orthorhombic ZnO(100) surface (Pnma, no. 62), 14.2-Å-thick slab by r²SCAN+D3(BJ)-ATM -> E_surf 1.05 J m⁻²